Calculated properties

| crystal | space group | case | functional | remark | effective mass of electrons [m0] | expt. |
|---|---|---|---|---|---|---|
| tetragonal Na2Zn2AsP | P-4m2 | - | DFT (PBEsol) | doubtful: the gap is so narrow that the bands may be inverted | 0.02 | - |
| 6H-SiC | - | applied [1-100]–[11-20] shear of +2.25% | GFN1-xTB (tight binding) | - | 0.61 | unstrained SiC (6H, P63mc): electron mass 0.61 m_e |